Simulation summary

| crystal | space group | method | result |
|---|---|---|---|
| C10H18CoN2O8 | P21/c | r2SCAN+rVV10 | bulk over shear modulus 2.07; longitudinal sound speed 4.51 km/s; transverse sound speed 2.44 km/s; mean sound speed 2.73 km/s; Debye temperature 390 K; minimum lattice thermal conductivity 1.2 W/(m K) |
| Al4Ni2HfCa | Amm2 | r2SCAN | states at the Fermi level 0.45 per eV per atom |
| Ga3PdRh4 | P4/mmm | r2SCAN | volume 13.8 Å³ per atom |
| Al3Ru2La2 | C2/m | r2SCAN | quadrupole coupling size (Ru) 139 MHz; highest NQR line (Ru) 36.8 MHz |